Formula, Symmetry, Case, Theory, Remark, Surface energy [J/m²], measured
α-quartz SiO2, P3221, "(0001) surface, 12.7 Å film", rigid-ion Morse (force field), -, 2.59, "SiO2 (quartz, P3121): mean surface energy = 0.78 J/m² (powder)"
corundum-type In₂O₃, -, "(0001) surface plane, 9.8 Å film", r²SCAN+rVV10, doubtful: it includes the strain energy of another functional's geometry, 1.48, -